DFT results

We ran PBEsol on r2SCAN geometries on vacancy-mediated migration of antimony in TiSi2 in Cmcm (replacing silicon, paired with a silicon vacancy, with a < c < b) (remark: not checked against measurements) and found that its vacancy–solute binding energy, positive for attraction is 0.80 eV.